First-principles data

clean surface of InGaZnO$_4$ in the amorphous phase, N atom (in C6H15InN; bonded to 3 C and In) of reacted (3-dimethylaminopropyl)dimethylindium (split into C6H15InN (on O) and CH3 (on In)), coverage 0.86 per nm² | r2SCAN ΔSCF on r2SCAN+rVV10 geometries (remark: its lab check passed, but had no case like this; one small patch, and a learned potential made the glass; other products may be lower) | N 1s XPS peak position on a binding-energy scale zeroed at the adsorbate-free surface's vacuum level and calibrated with one measured line: 405.75 eV
α-quartz SiO2 (P3221), P on Si's site, charge 0, spin 1/2, about C2 symmetry, nucleus: O with 1 P at 1.59 Å and 1 Si at 1.63 Å, 1.59 Å from the atom with the most spin, mean of 2 alike | r2SCAN on HSE06 geometries (remark: this charge is never the stable one) | ¹⁷O quadrupole coupling constant: -7.53 MHz | spin density integrated over the atom's Voronoi cell: 0.025 electrons